With PBE+D3(BJ), we obtain for NbSSe [P-6m2] (+3% strain along [0001], no Poisson relaxation) (remark: doubtful) a density of states within about 0.4 eV of the Fermi level of 0.696 states/eV per atom. Calculations on TiZr2O6 [P-3m1] with MACE-MPA-0 (machine-learned potential) yield a volume of 10.8 Å³/atom. Calculations on stishovite (SiO2) (+4.5% strain along [110], no Poisson relaxation) with GGA-PBEsol yield an energy relative to the unstrained cell of 25.73 meV/atom and a uniaxial stress, positive in tension of 22.16 GPa. With PET-OMAD-S (machine-learned potential), we obtain for HfZrIn [Ima2] a lowest optical phonon at the zone centre (negative if imaginary) of 55.34 cm⁻¹. With DFT-LDA, we obtain for SrTaNb2O6 [Amm2] (under uniaxial strain of -1.6% in the [001] direction) a lattice constant a of 2.901 Å, a lattice constant b of 11.70 Å, a lattice constant c of 7.177 Å, a density of 7.505 g/cm³, a mean distance to the nearest neighbour of 2.028 Å and a shortest distance from Nb to its first shell of neighbours of 1.917 Å. Calculations on HfSe2 [P63/mmc] with PBE+D3(BJ) yield a shear modulus (Hill average) of 18.95 GPa, a Young's modulus (Hill average) of 49.25 GPa, an energy relative to the octahedral (1T) structure of 175.5 meV/atom and a Poisson's ratio (Hill average) of 0.299. With revTPSS, we obtain for BaNbSb2 [I4/mmm] (remark: doubtful) a density of states within about 0.2 eV of the Fermi level of 0.559 states/eV per atom. Calculations on V3Mn3Sn2 [Amm2] (biaxially strained by -1.6% in the (001) plane) with GGA-PBEsol yield a volume of 13.9 Å³/atom. With MACE-MPA-0 (machine-learned potential), we obtain for PbGe3 [Cm] a formation energy of 0.15 eV/atom. Calculations on Sb2Sc5N7 [I-4m2] with PW91 yield a formation energy of -1.08 eV/atom. With PET-OMat-S (machine-learned potential), we obtain for IrCo2NiAl4 [P4/mmm] (remark: without LO-TO splitting) a highest zone-center phonon of 420 cm-1. With GGA-PBEsol, we obtain for HfSi [Cmmm] (on the lattice of TiSi) a density of states within about 0.2 eV of the Fermi level of 0.328 states/eV per atom. With PET-OMat-S+D3(BJ) (machine-learned potential), we obtain for InGaSeTe [P3m1] a volume of 29.7 Å³/atom. Calculations on NiAu [C2/m] (biaxially strained by -1% in the (100) plane) with GGA-PBE yield a magnetic moment of 0.24 μB/atom. Calculations on In4HfZrSi2O14 [Cm] with SCAN yield a theoretical smallest direct gap of 3.490 eV. With GGA-PBEsol, we obtain for CoNiGeSi [Pmm2] (under uniaxial strain of -2.25% in the [100] direction) a density of states within about 0.4 eV of the Fermi level of 0.432 states/eV per atom, a spin polarisation near the Fermi level of -18.51 %, a largest spin moment on one atom of 0.474 μB, an energy relative to the unstrained cell of 1.503 meV/atom and a uniaxial stress, positive in tension of -1.839 GPa. Calculations on GaBP2 [P-6m2] with rVV10 yield a formation energy of 0.44 eV/atom. Calculations on In2O3 [C2/m] with r²SCAN yield a shortest distance from In to its first shell of neighbours of 2.063 Å and a longest distance from In to its first shell of neighbours of 2.308 Å. Calculations on MgNiCo4O8 [F-43m] with SCAN (remark: doubtful: it includes the strain energy of another functional's geometry) yield a formation energy of -1.71 eV/atom. With GGA-PBEsol, we obtain for Y2ScInN4 [Cm] (biaxially strained by -2% in the (001) plane) a lowest optical phonon at the zone centre (negative if imaginary) of 117.2 cm⁻¹, a mean electronic relative permittivity of 9.464 and a long-wavelength refractive index (mean over directions) of 3.076. With GGA-PBEsol, we obtain for RuPd2NiSi4 [Pm] (+2.4% strain along [100], no Poisson relaxation) a density of states within about 0.2 eV of the Fermi level of 0.250 states/eV per atom, an energy relative to the unstrained cell of 6.953 meV/atom and a uniaxial stress, positive in tension of 6.804 GPa. Calculations on nevskite (BiSe) [P-3m1] (+1.6% (0001) biaxial strain, out-of-plane dimension fixed) with GFN1-xTB (tight binding) yield an energy relative to the unstrained cell of 5.593 meV/atom and a mean in-plane stress, positive in tension of 1.975 GPa. Calculations on Mn2SeTe [P-6m2] (+1.6% (0001) biaxial strain, out-of-plane dimension fixed) with r²SCAN yield a largest spin moment on one atom of 4.285 μB. With GGA-PBEsol, we obtain for In5GaP6 [P3m1] (-0.75% uniaxial strain along [0001]) a mean transverse strain of 0.179 %. Calculations on a two-dimensional crystal of VWSe4 (biaxial strain ε∥ = +1%) with vdW-DF-cx yield a density of states within about 0.2 eV of the Fermi level of 0.551 states/eV per atom, a spin polarisation near the Fermi level of -6.80 % and a largest spin moment on one atom of 0.488 μB. Calculations on InGa3As4 [P-43m] (on the lattice of Al3InAs4) with revPBE+SOC (remark: doubtful: the gap is so narrow that the bands may be crossed or inverted) yield a theoretical smallest direct gap of 0.125 eV. As measured, In0.25Ga0.75As (alloy, F-43m) has a band gap of 1.18 eV (film, strained on GaAs, optical measurement). Calculations on CsCl-type AuLi with rVV10 yield a Poisson's ratio (Hill average) of 0.395. With PET-OMat-S (machine-learned potential), we obtain for MgZn2O3 [Cmc21] (+1.6% strain along [010], no Poisson relaxation) an energy relative to the unstrained cell of 1.826 meV/atom and a uniaxial stress, positive in tension of 2.964 GPa. Calculations on MgZn2SeTe2 [Cm] with r²SCAN yield a mean distance from the Mg site to its first shell of neighbours of 3.213 Å. Calculations on CsSnF3 [Pm-3m] with GGA-PBEsol yield a theoretical smallest direct gap of 1.366 eV. Calculations on cubic perovskite LiTaO3 with GGA-PBE yield a lowest optical phonon at the zone centre (negative if imaginary) of -225.3 cm⁻¹, a mean electronic relative permittivity of 5.242, a long-wavelength refractive index (mean over directions) of 2.289 and a birefringence (extraordinary less ordinary index) of 0.000. In experiments on LiTaO3 (R3c), the electronic permittivity is 4.73 (single crystal, at 500 nm, in the basal plane, square of index near 500 nm, not long-wavelength limit), the refractive index is 2.18 and the size of the birefringence is 0.002 (stoichiometric composition). Calculations on Ta3V3B8 [Cm] with GGA-PBEsol yield a volume of 9.3 Å³/atom.